First-principles data

Crystal; Symmetry; Functional; Result
orthorhombic Y11Mg9Ni4; Cmmm; r2SCAN; calculated VBM–CBM gap 0.0 eV
Ta3W5; P4/mmm; r2SCAN; "σ_abs/V for a small spherical nanoparticle in water at λ = 400–700 nm 12 μm²/μm³; σ_abs/V for a small spherical nanoparticle in water at λ = 700–1350 nm 4.8 μm²/μm³"